Calculations on Li2MnCl4 (Cmmm) with PET-OMat-S (machine-learned potential) yield a formation energy of -1.68 eV per atom.